First-principles data

We ran MS2 on Co$_{3}$Ag$_{3}$Cu$_{3}$InPd$_{2}$ in P3m1 and found that its electronic density of states near the Fermi level (within about 0.4 eV) is 0.548 states/eV per atom, its spin polarization near E$_{F}$ is -39.16 % and its largest atomic spin magnetic moment is 1.893 μB.
When CdB$_{4}$Sn in Pmmm is calculated with DFT (PBEsol), the electronic density of states near the Fermi level (within about 0.4 eV) is 0.278 states/eV per atom.
When Mn2Co21B6 in Fm-3m is calculated with DFT (PBE), the electronic density of states near the Fermi level (within about 0.4 eV) is 1.141 states/eV per atom, the spin polarization near E$_{F}$ is -23.08 % and the largest atomic spin magnetic moment is 2.390 μB.
We ran r2SCAN+SOC on Nb in I4/mmm (under +1.5% of biaxial strain in the (001) plane) (remark: doubtful) and found that its electronic density of states near the Fermi level (within about 0.4 eV) is 1.299 states/eV per atom.
When Mo in Im-3m is calculated with MS2, the electronic density of states near the Fermi level (within about 0.4 eV) is 0.625 states/eV per atom.
We ran DFT-LDA on Pb substituting for Sb ($\mathrm{Pb_{Sb}}$) (7-fold site) in Ir3Ge7-type Mo$_{3}$Sb$_{7}$ (1 in 28) (remark: doubtful) and found that its electronic density of states near the Fermi level (within about 0.4 eV) is 0.741 states/eV per atom.
We ran DFT (PBE) on a neutral Au antisite on the Pt site ($\mathrm{Au_{Pt}}$) in PtAuIn$_{4}$ in R$\bar{3}$m (24-atom cell) and found that its electronic density of states near the Fermi level (within about 0.4 eV) is 0.346 states/eV per atom.
We ran r2SCAN meta-GGA on CsCl-type MgLu and found that its electronic density of states near the Fermi level (within about 0.4 eV) is 0.852 states/eV per atom.
We ran DFT (PBE) on Sb substituting for Ta ($\mathrm{Sb_{Ta}}$) in beta-Ta$_{2}$N (5.56% Sb) and found that its electronic density of states near the Fermi level (within about 0.4 eV) is 0.400 states/eV per atom.
We ran DFT (PBEsol) on Sc$_{4}$CuAgAl$_{2}$ in P4/mmm and found that its electronic density of states near the Fermi level (within about 0.4 eV) is 0.806 states/eV per atom.
We ran DFT (PBEsol) on a neutral vacancy on the N sublattice ($\mathrm{V_{N}}$) (site 4 of 4) in TiMoN$_{2}$ in P3m1 (32-atom cell) and found that its electronic density of states near the Fermi level (within about 0.4 eV) is 0.539 states/eV per atom.
We ran DFT (PBE) on ordered Sn$_{0.5}$Ge$_{0.25}$Si$_{0.25}$ in P3m1 (remark: doubtful) and found that its electronic density of states near the Fermi level (within about 0.4 eV) is 0.143 states/eV per atom.